First-principles data

Mg7AgSi4 in P-1, close pair by MACE-MPA-0 (machine-learned potential) => defect pairing energy (negative when pairing is favourable) 0.115 eV
Mo2GaB in P6_3/mmc, neutral B-on-Ga antisite, 32-atom cell, from the pure elements by r2SCAN meta-GGA => defect formation energy 1.62 eV
In3BiTe4 in I4/mmm, (100) surface, 9.4 Å film by PET-MAD-S 1.6 (machine-learned potential) => surface energy 0.24 J/m2
Pt6Ni5P in Immm by PBEsol+DMFT => maximum long-time d-shell magnetic moment in the paramagnetic phase 0.481 μ_B, highest instantaneous on-site magnetic moment of the d electrons 1.057 μ_B, m*/m_band 2.019
Ba2MgAs2 in Cmc2_1, Ba-site Cs (7-fold site), 1 in 12 by DFT (PBEsol) => energy of substitution 2.52 eV
Fr2PdSb in Amm2 by DFT (PBEsol) => density of electronic states g(E) within roughly 0.4 eV on either side of the Fermi level 0.671 states/eV per atom
CaAuAs in P31m, neutral As vacancy (next to 3 Au and 6 Ca), 27-atom cell, from the pure elements by PBEsol+D3(BJ) (remark: doubtful: it includes the strain energy of another functional's geometry) => defect formation energy 3.12 eV
NiAgCu2 in R3m by MACE-MPA-0 (machine-learned potential) => C44 33.13 GPa, isotropic Poisson ratio (VRH) 0.347, speed of sound (longitudinal, polycrystalline) 4.468 km s⁻¹, transverse wave speed cT in a polycrystalline solid 2.161 km s⁻¹, Debye temperature (elastic) 304.5 K
In2NP in P3m1, C substituting for N (site 2 of 4), 1 in 12 by HSE06 hybrid DFT => calculated gap between the highest occupied and lowest unoccupied levels 0.000 eV
LaRhSi in P213, (001) surface, 9.5 Å film by r2SCAN+D3(BJ)+SOC => calculated band gap Eg 0.00 eV [expt.: bulk LaRhSi (cubic, P213): band gap 0 eV (a metal, no gap)]
Cr2Rh3Zn in P4/mmm by r2SCAN meta-GGA => density of electronic states g(E) within roughly 0.2 eV on either side of the Fermi level 0.791 states/eV per atom, spin polarization near EF 65.79 %, Hill-averaged shear modulus GH 71.75 GPa, E_Hill 191.6 GPa, C11 230.4 GPa, C12 170.9 GPa
SrThCl6 in R-3, (10-10) surface, 5.9 Å film by DFT (PBEsol) => IP 7.49 eV
VHfNbC3 in P3m1 by DFT (PBEsol) => formation enthalpy -0.68 eV/atom
TaMo2CN2 in P-6m2, neutral Ta vacancy, 24-atom cell by HSE06 hybrid DFT => density of electronic states g(E) within roughly 0.4 eV on either side of the Fermi level 0.233 states/eV per atom
La4BiAs2Te in P2/m, neutral Bi-on-Te antisite, 32-atom cell, from the pure elements by PET-OMAD-S (machine-learned potential) => defect formation energy 1.40 eV
orthorhombic calcium zirconium oxide in Pnma, Zr-site Sr, 1 in 8 by DFT (PBEsol) => energy of substitution 8.17 eV
Mn4Al3Zn in Im-3m by DFT-LDA (remark: doubtful: it includes the strain energy of another functional's geometry) => E_mix (ref. MnAl and MnZn, both Pm-3m) 4.595 meV atom⁻¹
Rb2VCl4Br2 in I4/mmm by r2SCAN meta-GGA => density of electronic states g(E) within roughly 0.2 eV on either side of the Fermi level 0.523 states/eV per atom, spin polarization near EF 100 %, maximum site-projected spin moment 1.077 μ_B
CuGe3As4 in Pmn2_1, (010) facet, 13.3 Å film by PET-OMat-S (machine-learned potential) => surface energy 0.43 J/m2
AgTeO3 in P21/m, Zn substituting for Ag (6-fold site), 1 in 8 by r2SCAN meta-GGA => cell length a 5.518 angstrom, cell length b 7.489 angstrom, unit-cell parameter c 6.842 angstrom, mean dopant–neighbour distance over the 6 closest atoms 2.380 angstrom, lattice volume change on a per-atom basis -0.335 %
W2Mo3S4Se6 in Cm, neutral S vacancy (site 1 of 4), 30-atom cell, from the pure elements by rVV10 => defect formation energy 3.07 eV
Ag2Cu7 in I4/mmm, (110) facet, 5.8 Å film by r2SCAN+SOC => calculated band gap Eg 0.00 eV
Ti2NbCN2 in I4mm, (100) surface, 7.6 Å film by DFT (PBEsol) => work function Φ 3.38 eV
PbSi2C3 in P3m1, P substituting for Si (site 1 of 4), 1 in 12 by r2SCAN meta-GGA => energy of substitution 1.88 eV
Ti2InN MAX phase, (10-10) facet, 7.9 Å film by HSE06 hybrid DFT => work function Φ 3.70 eV
Rb2Cd2OSe2 in C2/m, Se-site P, 1 in 8 by r2SCAN+D3(BJ)-ATM (remark: doubtful: it includes the strain energy of another functional's geometry) => energy of substitution 2.65 eV
KCdSbCl6 in P312, (11-20) facet, 3.4 Å film by DFT (PBEsol) => IP 6.67 eV
Cu2O3 in Fdd2, (110) surface, 14.9 Å film by DFT (PBEsol) => surface energy 1.29 J/m2
Li2YScSe4 in P2/m by DFT-LDA => calculated largest spacing between adjacent energy levels near the Fermi level 1.212 eV, calculated gap between the highest occupied and lowest unoccupied levels 1.212 eV
CaScHf2N4 in Imma by PET-MAD-S 1.6 (machine-learned potential) => cell volume per atom 12.1 Å³ per atom
Bi2SSe2, sheet by WC (remark: doubtful) => electron affinity 5.31 eV
Sc2SbBi in Pbcm, (100) facet, 8.3 Å film by r2SCAN+SOC (remark: doubtful: it includes the strain energy of another functional's geometry) => surface energy 0.91 J/m2